Calculated properties

When the gas-phase dissociative electron attachment e⁻ + CrO2F → CrOF⁻ + O is calculated with ωB97M-V//ωB97X-D3(BJ) (remark: not checked against measurements; unsure, as CCSD(T) disagrees; the double hybrid and the other functionals disagree), the thermochemical threshold energy at 0 K is 2.65 eV.

We ran CCSD(T)//ωB97X-D3(BJ) on the gas-phase reaction e + CoO → Co⁺ + O + 2e (remark: not checked against measurements; a large triples correction) and found that its thermochemical threshold energy at 0 K is 11.89 eV.

When the gas-phase dissociative electron attachment e⁻ + Si(NH2)(OMe) → Si(OMe) + NH2⁻ is calculated with B2GP-PLYP-D3(BJ)//ωB97X-D3(BJ) (remark: not checked against measurements), the thermochemical threshold energy at 0 K is 3.75 eV.

When the gas-phase dissociative electron attachment e⁻ + SiMeBr → SiMe + Br⁻ is calculated with ωB97M-V//ωB97X-D3(BJ) (remark: not checked against measurements), the thermochemical threshold energy at 0 K is 0.63 eV.